Simulation summary

1. monoclinic Cu$_{3}$AsSe$_{4}$ [#7]: PBEsol+D3(BJ) (remark: doubtful: it includes the strain energy of another functional's geometry) configurational energy (I$\bar{4}$2m ordering taken as zero) 26.37 meV per atom
2. monoclinic ordered InP$_{0.25}$As$_{0.25}$Sb$_{0.5}$ [#5]: SCAN (remark: doubtful: it includes the strain energy of another functional's geometry) configurational energy (I$\bar{4}$2m ordering taken as zero) -18.67 meV per atom
3. monoclinic Cu$_{2}$ZnGeTe$_{4}$ [#5]: PBEsol configurational energy (I$\bar{4}$2m ordering taken as zero) -2.167 meV per atom
4. orthorhombic ordered HgSe$_{0.5}$Te$_{0.5}$ [#24]: SevenNet-l3i5+D3(BJ) (machine-learned potential) configurational energy (I$\bar{4}$2m ordering taken as zero) -0.489 meV per atom
5. Li2HgSiSe4 [C2]: HSE06 configurational energy (I$\bar{4}$2m ordering taken as zero) -1.040 meV per atom
6. orthorhombic Cu$_{2}$CdSiTe$_{4}$ [#40]: WC (remark: doubtful: it includes the strain energy of another functional's geometry) configurational energy (I$\bar{4}$2m ordering taken as zero) 29.37 meV per atom
7. orthorhombic NaZn$_{2}$AlSe$_{4}$ [#40]: HSE06 (remark: doubtful: it includes the strain energy of another functional's geometry) configurational energy (I$\bar{4}$2m ordering taken as zero) 59.54 meV per atom
8. orthorhombic Au$_{2}$CuAlTe$_{4}$ [#39]: MS-B86bl (remark: doubtful: it includes the strain energy of another functional's geometry) configurational energy (I$\bar{4}$2m ordering taken as zero) 6.169 meV per atom
9. Cu2CrSe4 [Aem2]: mBEEF (remark: doubtful: it includes the strain energy of another functional's geometry) configurational energy (I$\bar{4}$2m ordering taken as zero) 116.0 meV per atom
10. MgHg3Se4 [Amm2]: SevenNet-l3i5 (machine-learned potential) configurational energy (I$\bar{4}$2m ordering taken as zero) -2.059 meV per atom
11. orthorhombic Ag$_{2}$CdSnSe$_{4}$ [#39]: HSE06 (remark: doubtful: it includes the strain energy of another functional's geometry) configurational energy (I$\bar{4}$2m ordering taken as zero) 86.24 meV per atom
12. orthorhombic Be$_{2}$CuScTe$_{4}$ [#40]: WC (remark: doubtful: it includes the strain energy of another functional's geometry) configurational energy (I$\bar{4}$2m ordering taken as zero) 9.164 meV per atom
13. orthorhombic AgCd$_{2}$GaO$_{4}$ [#40]: r2SCAN configurational energy (I$\bar{4}$2m ordering taken as zero) 45.93 meV per atom
14. monoclinic ordered HgS$_{0.25}$Se$_{0.25}$Te$_{0.5}$ [#5]: r2SCAN configurational energy (I$\bar{4}$2m ordering taken as zero) -9.955 meV per atom
15. Cu2CdTiSe4 [Amm2]: PBEsol configurational energy (I$\bar{4}$2m ordering taken as zero) 62.88 meV per atom
16. orthorhombic BeCu$_{2}$SiS$_{4}$ [#40]: HSE06 configurational energy (I$\bar{4}$2m ordering taken as zero) 0.686 meV per atom
17. orthorhombic HfZr$_{2}$Pt$_{4}$Bi$_{4}$ [#40]: revTPSS (remark: doubtful: it includes the strain energy of another functional's geometry) configurational energy (I$\bar{4}$2m ordering taken as zero) 4.607 meV per atom
18. orthorhombic Na$_{2}$CuSbS$_{4}$ [#38]: PET-OMat-S (machine-learned potential) configurational energy (I$\bar{4}$2m ordering taken as zero) 107.7 meV per atom
19. triclinic Cu$_{2}$ZnSiTe$_{4}$ [#1]: LDA (remark: doubtful: it includes the strain energy of another functional's geometry) configurational energy (I$\bar{4}$2m ordering taken as zero) 4.226 meV per atom
20. Cu2ZnGeS4 [P1]: PET-MAD-S 1.6 (machine-learned potential) configurational energy (I$\bar{4}$2m ordering taken as zero) 6.121 meV per atom
21. orthorhombic ordered Mg$_{0.25}$Cd$_{0.75}$Te [#38]: PET-OMat-S (machine-learned potential) configurational energy (I$\bar{4}$2m ordering taken as zero) 0.414 meV per atom
22. orthorhombic Zn$_{2}$CuGaSe$_{4}$ [#25]: MACE-MPA-0 (machine-learned potential) configurational energy (I$\bar{4}$2m ordering taken as zero) 43.54 meV per atom
23. orthorhombic Ga$_{4}$SnSb$_{2}$Te [#42], Fmm2 site ordering: mBEEF (remark: doubtful: it includes the strain energy of another functional's geometry) configurational energy (I$\bar{4}$2m ordering taken as zero) 16.86 meV per atom
24. orthorhombic AgNaIn$_{2}$Te$_{4}$ [#38]: BEEF-vdW configurational energy (I$\bar{4}$2m ordering taken as zero) 3.677 meV per atom
25. monoclinic Cu$_{2}$ZnGeSe$_{4}$ [#5]: PBEsol configurational energy (I$\bar{4}$2m ordering taken as zero) -5.180 meV per atom
26. orthorhombic Ag$_{3}$BiO$_{4}$ [#38]: HISS+SOC (remark: doubtful: it includes the strain energy of another functional's geometry) configurational energy (I$\bar{4}$2m ordering taken as zero) 104.7 meV per atom
27. orthorhombic Cu$_{2}$ZnGaTe$_{4}$ [#39]: r2SCAN+SOC (remark: doubtful: it includes the strain energy of another functional's geometry) configurational energy (I$\bar{4}$2m ordering taken as zero) 11.59 meV per atom
28. orthorhombic ordered Cs$_{2}$Sr$_{0.5}$Ca$_{0.5}$MgBi$_{2}$ [#40]: HSE06 (remark: doubtful: it includes the strain energy of another functional's geometry) configurational energy (I$\bar{4}$2m ordering taken as zero) 1.012 meV per atom
29. monoclinic ordered Cd$_{0.75}$Hg$_{0.25}$Te [#7]: MS1 (remark: doubtful: it includes the strain energy of another functional's geometry) configurational energy (I$\bar{4}$2m ordering taken as zero) -0.521 meV per atom
30. orthorhombic Cu$_{2}$GaMnSe$_{4}$ [#39]: CHGNet 0.3.0 (machine-learned potential) (remark: not the ground state) configurational energy (I$\bar{4}$2m ordering taken as zero) 6.499 meV per atom
31. orthorhombic Li$_{3}$AgI$_{4}$ [#38]: HSE06 configurational energy (I$\bar{4}$2m ordering taken as zero) 0.618 meV per atom
32. orthorhombic AuCu$_{2}$GaS$_{4}$ [#40]: GAM (remark: doubtful: it includes the strain energy of another functional's geometry) configurational energy (I$\bar{4}$2m ordering taken as zero) 3.596 meV per atom